First-principles data

| formula | symmetry | method | result |
|---|---|---|---|
| CdCePd | P-62m | r²SCAN | ΔHf -0.7 eV atom⁻¹ |
| CdCl6KLa | P-31c | r2SCAN+rVV10 | basal-plane hole effective mass 17 m_0; m*h,∥c 11 m_0 |